KLaHf2O6 in I-42m, tetragonal (uniaxial [001] strain of +3%) was studied in DFT-PBE, where its ΔE vs. the undeformed cell equals 9.373 meV atom⁻¹ and its axial stress under uniaxial loading (tensile positive) equals 7.054 GPa. Within DFT-PBEsol, InGa2N3 in Cm, monoclinic (uniaxial [010] strain of -2%) is found to have a ΔE vs. the undeformed cell of 3.721 meV atom⁻¹ and an axial stress under uniaxial loading (tensile positive) of -4.676 GPa. B1 zinc oxide (under biaxial strain of -0.5% in the (001) plane) was studied in DFT (LDA), where its ΔE vs. the undeformed cell equals 0.378 meV atom⁻¹ and its half-trace of the in-plane stress tensor (compression negative) equals -1.313 GPa. A free-standing 2D crystal of NbSnS4 (uniaxially strained in-plane by +1.5%, normal to a shortest lattice vector) was studied in PET-OMat-S (machine-learned potential), where its ΔE vs. the undeformed cell equals 1.792 meV atom⁻¹ and its σ2D (uniaxial, tensile positive) equals 0.969 N/m. Within TPSS, B1 scandium nitride ((001)-plane biaxial strain: +3%, cell clamped out of plane) is found to have a ΔE vs. the undeformed cell of 28.04 meV atom⁻¹ and a half-trace of the in-plane stress tensor (compression negative) of 12.83 GPa. C15 ZrMo2 in Fd-3m, cubic (uniaxial [110] strain of +0.8%) was studied in PET-OMAD-S (machine-learned potential), where its ΔE vs. the undeformed cell equals 0.374 meV atom⁻¹ and its axial stress under uniaxial loading (tensile positive) equals 0.851 GPa. A sheet of ZrSe2 (+2.4% uniaxial strain along a shortest lattice vector, other dimensions held) was studied in MACE-MPA-0 (machine-learned potential), where its ΔE vs. the undeformed cell equals 4.490 meV atom⁻¹ and its σ2D (uniaxial, tensile positive) equals 1.380 N/m. MgZnO2 in Cm, monoclinic (uniaxial [010] strain of -2.4%) was studied in DFT-PBEsol, where its ΔE vs. the undeformed cell equals 2.751 meV atom⁻¹ and its axial stress under uniaxial loading (tensile positive) equals -3.035 GPa. CsNaCl2 in R-3m, rhombohedral ((0001)-plane biaxial strain: +3%, cell clamped out of plane) was studied in DFT (LDA), where its ΔE vs. the undeformed cell equals 7.019 meV atom⁻¹ and its half-trace of the in-plane stress tensor (compression negative) equals 1.223 GPa. GaAlO3 in R32, rhombohedral (under biaxial strain of -1.2% in the (10-10) plane) was studied in PBE+SOC, where its ΔE vs. the undeformed cell equals 3.406 meV atom⁻¹ and its half-trace of the in-plane stress tensor (compression negative) equals -4.939 GPa. Within PET-OMat-S (machine-learned potential), Al2PSb in R3m (+1% biaxial strain in the (0001) plane) is found to have a ΔE vs. the undeformed cell of 1.967 meV atom⁻¹ and a half-trace of the in-plane stress tensor (compression negative) of 1.249 GPa. YScIn2N4 in Pmm2 (+1.6% uniaxial strain along [100], other dimensions held) was studied in optB86b-vdW, where its ΔE vs. the undeformed cell equals 3.317 meV atom⁻¹ and its axial stress under uniaxial loading (tensile positive) equals 5.346 GPa. InGa2AlO6 in R3 (+1.5% biaxial strain in the (0001) plane) was studied in MACE-MPA-0 (machine-learned potential), where its ΔE vs. the undeformed cell equals 5.863 meV atom⁻¹ and its half-trace of the in-plane stress tensor (compression negative) equals 5.890 GPa. Within AM05, a sheet of InTe (+0.5% uniaxial strain in its plane, at right angles to a shortest lattice vector) is found to have a ΔE vs. the undeformed cell of 0.146 meV atom⁻¹ and a σ2D (uniaxial, tensile positive) of 0.217 N/m. Within DFT-PBE, In3GaSbAs3 in R3m, rhombohedral (under biaxial strain of -1% in the (0001) plane) is found to have a ΔE vs. the undeformed cell of 2.041 meV atom⁻¹ and a half-trace of the in-plane stress tensor (compression negative) of -1.085 GPa. Within PET-OMAD-S+D3(BJ) (machine-learned potential), BiSbTe3 in Pmc21, orthorhombic ((001)-plane biaxial strain: +1.6%, cell clamped out of plane) is found to have a ΔE vs. the undeformed cell of 4.419 meV atom⁻¹ and a half-trace of the in-plane stress tensor (compression negative) of 1.405 GPa.